Br<sub>5</sub>Cs<sub>2</sub>Na<sub>3</sub> [No. 12] by PET-MAD-S 1.6+D3(BJ) (machine-learned potential) -> lowest optical phonon at the zone centre (negative if imaginary) 42.74 cm⁻¹
Cu<sub>2</sub>K<sub>4</sub>PSb [No. 38] by PET-OMat-S (machine-learned potential) -> lowest optical phonon at the zone centre (negative if imaginary) 61.43 cm⁻¹
Ni<sub>5</sub>Ta [No. 216] by SevenNet-l3i5 (machine-learned potential) -> lowest optical phonon at the zone centre (negative if imaginary) -65.60 cm⁻¹
AgLi<sub>2</sub>Sc [No. 225] by SevenNet-l3i5 (machine-learned potential) -> lowest optical phonon at the zone centre (negative if imaginary) 76.00 cm⁻¹
In<sub>3</sub>Pd<sub>2</sub>PtZr<sub>3</sub> [No. 189] by MACE-MPA-0 (machine-learned potential) -> lowest optical phonon at the zone centre (negative if imaginary) 67.13 cm⁻¹
Pt4NiAl2Ge3 [Amm2] by DFT-PBEsol -> lowest optical phonon at the zone centre (negative if imaginary) -45.63 cm⁻¹
CoIn<sub>4</sub>La<sub>2</sub>Ru<sub>3</sub> [No. 115] by DFT-PBEsol -> lowest optical phonon at the zone centre (negative if imaginary) -48.45 cm⁻¹
Pt<sub>3</sub>Ti<sub>5</sub> [No. 115] by PET-MAD-S 1.6 (machine-learned potential) -> lowest optical phonon at the zone centre (negative if imaginary) 81.87 cm⁻¹
O<sub>8</sub>ScTe<sub>2</sub>Tl [No. 164] by MACE-MPA-0 (machine-learned potential) -> lowest optical phonon at the zone centre (negative if imaginary) -53.81 cm⁻¹
CaZn2O3 [P3m1] by MACE-MPA-0+D3(BJ) (machine-learned potential) -> lowest optical phonon at the zone centre (negative if imaginary) 51.07 cm⁻¹
B<sub>2</sub>Nb<sub>3</sub>Sn<sub>2</sub>Ti [No. 156] by PET-OMAD-S (machine-learned potential) -> lowest optical phonon at the zone centre (negative if imaginary) 69.43 cm⁻¹
C<sub>2</sub>GaSiTi<sub>4</sub> [No. 187] by PET-OMat-S (machine-learned potential) -> lowest optical phonon at the zone centre (negative if imaginary) 99.68 cm⁻¹
C<sub>5</sub>H<sub>4</sub>N<sub>2</sub>O<sub>2</sub> [No. 11], at 2 GPa by rVV10 -> lowest optical phonon at the zone centre (negative if imaginary) 54.17 cm⁻¹
Co<sub>4</sub>NiRu [No. 187] by DFT-PBEsol -> lowest optical phonon at the zone centre (negative if imaginary) 85.58 cm⁻¹
Mn<sub>3</sub>NSn [No. 63] by DFT (r2SCAN) (remark: doubtful: it relaxed to a cell whose proportions differ from the given one's by over 8%) -> lowest optical phonon at the zone centre (negative if imaginary) 80.75 cm⁻¹
Ba<sub>2</sub>O<sub>8</sub>SnTi<sub>2</sub> [No. 12] by rigid-ion Morse (force field) -> lowest optical phonon at the zone centre (negative if imaginary) -84.45 cm⁻¹